Q: What does BEEF-vdW on rev-vdW-DF2 geometries give for an ordered monolayer of the alkene C14H28 (Ge-H* + R-CH=CH2 → Ge-CH2CH2R*, R = dodecyl) on H-terminated Ge(111) (one H per surface Ge atom) (remark: not checked against measurements; a small difference, which magnifies errors)?
A: The ΔE per added molecule (3.61 → 4.81 molecules/nm², ΔE < 0 favorable) is -1.8 eV.

Task: estimate the BEEF-vdW on rev-vdW-DF2 geometries result for an ordered monolayer of the thiol C4H10S (R-SH → RS* + H*, R = butyl, H* on a surface anion) on bare m-ZrO2(-111) surface (remark: not checked against measurements; a small difference, which magnifies errors; at one density or more, protons moved, so the layer isn't quite the equation's product).
Answer: ΔE per added molecule (2.25 → 4.51 molecules/nm², ΔE < 0 favorable) -0.7 eV

Q: What does optB88-vdW on rev-vdW-DF2 geometries give for an ordered monolayer of the phosphonic acid C4H11O3P (R-PO(OH)2 → RPO3* + H2, R = butyl) on clean (110) facet of NiAl (remark: not checked against measurements; a small difference, which magnifies errors; at one density or more, the molecules pull a cation off the surface, and may etch it)?
A: The ΔE per added molecule (3.46 → 4.33 molecules/nm², ΔE < 0 favorable) is 0.3 eV.

Task: estimate the rev-vdW-DF2 result for an ordered monolayer of the carboxylic acid C7HF5O2 (R-COOH → RCOO* + H*, R = pentafluorophenyl, H* on a surface anion) on unpassivated (110) face of rutile-structured SnO2 (remark: not checked against measurements; sensitive to the slab's thickness; a small difference, which magnifies errors).
Answer: ΔE per added molecule (1.86 → 2.33 molecules/nm², ΔE < 0 favorable) -2.5 eV and ΔE per added molecule (2.33 → 3.11 molecules/nm², ΔE < 0 favorable) -2.4 eV